aluminum antimonide (P3m1) was studied in DFT (PBEsol), where its a equals 4.351 Å and its unit-cell edge length c equals 7.154 Å.
Within DFT (PBEsol), a Sc_{Hf} center in HfZr3 (P63/mmc) (1-in-6 replacement) is found to have an a of 6.366 Å, a unit-cell edge length c of 5.071 Å, an avg. dopant–NN distance (12 neighbors) of 3.167 Å and a volume change per atom of 0.114 %.
Within DFT (PBEsol), Mg2Mn3AlSe8 (R-3m) is found to have an a of 7.563 Å and a unit-cell edge length c of 18.55 Å.
Ba2NbRuO6 (Fm-3m) was studied in DFT (PBE), where its a equals 8.145 Å.
Li2Zn2PAs (R3m) was studied in DFT (PBE), where its a equals 4.146 Å, its unit-cell edge length c equals 20.30 Å, its density equals 4.129 g cm⁻³, its mean nearest-neighbor separation equals 2.513 Å and its separation of the closest pair of atoms equals 2.484 Å.
Within PBE+D3(BJ), In3GaSe4 (Pm) is found to have an a of 6.883 Å, a b lattice parameter of 3.965 Å, a unit-cell edge length c of 8.521 Å, a density of 5.412 g cm⁻³, a mean nearest-neighbor separation of 2.587 Å and an angle β between the conventional lattice vectors a and c of 105.6 degrees.
Within DFT-LDA, GeFe2O4 (I41/amd) is found to have an a of 5.840 Å and a unit-cell edge length c of 8.262 Å.
RuPtGeSi (P21) was studied in r2SCAN meta-GGA, where its a equals 4.777 Å, its b lattice parameter equals 4.814 Å, its unit-cell edge length c equals 4.902 Å, its density equals 11.71 g cm⁻³, its mean nearest-neighbor separation equals 2.528 Å and its angle β between the conventional lattice vectors a and c equals 92.67 degrees.
Within DFT (PBE), Mn substituting for Co (4-fold site) in Sr2Co2O5 (P4/mmm) (25% Mn) is found to have an a of 5.612 Å, a unit-cell edge length c of 3.634 Å, an avg. dopant–NN distance (4 neighbors) of 1.888 Å and a volume change per atom of 1.189 %.
Within DFT (PBE), RbBr (Immm) (under +3% of biaxial strain in the (110) plane) is found to have an a of 4.851 Å, a b lattice parameter of 5.112 Å and a unit-cell edge length c of 7.229 Å.
In experiments on CuInS2 (I-42d), a = 5.528, c = 11.08 Å (chalcopyrite, 298 K) and the density is 4.74 g/cm³ (roquesite, X-ray density). Within r2SCAN meta-GGA, chalcopyrite copper indium sulfide (I-42d) is found to have an a of 5.521 Å, a unit-cell edge length c of 11.13 Å, a density of 4.748 g cm⁻³, a mean nearest-neighbor separation of 2.356 Å and a separation of the closest pair of atoms of 2.311 Å.
Within DFT (PBE), an O_{F} center in PbFCl (P63/mmc) (dopant: O, 12.5%) is found to have an a of 4.253 Å, a unit-cell edge length c of 8.396 Å, an avg. dopant–NN distance (3 neighbors) of 2.444 Å and a volume change per atom of 1.016 %.
Within r2SCAN+D3(BJ), MoSSe (P-3m1) is found to have an a of 3.234 Å, a unit-cell edge length c of 25.34 Å, a density of 5.990 g cm⁻³, a mean nearest-neighbor separation of 2.445 Å and an average interlayer spacing of 6.334 Å.
A P_{S} center (next to 3 Mo) in TaMoS4 (P-6m2) (1-in-16 replacement) was studied in PBE+D3(BJ), where its a equals 3.237 Å, its unit-cell edge length c equals 11.86 Å, its avg. dopant–NN distance (3 neighbors) equals 2.420 Å and its volume change per atom equals -0.680 %.
Within DFT (PBEsol), a N_{O} center (site 3 of 3) in beta-gallium oxide (dopant: N, 5.56%) is found to have an a of 12.31 Å, a b lattice parameter of 3.055 Å, a unit-cell edge length c of 5.823 Å, an avg. dopant–NN distance (3 neighbors) of 1.932 Å and a volume change per atom of 0.742 %.
A Sn_{Al} center (site 2 of 2) in ScAl3N4 (Pmm2) (1-in-12 replacement) was studied in DFT (PBE), where its a equals 3.219 Å, its b lattice parameter equals 6.497 Å, its unit-cell edge length c equals 4.545 Å, its avg. dopant–NN distance (4 neighbors) equals 2.087 Å and its volume change per atom equals 2.547 %.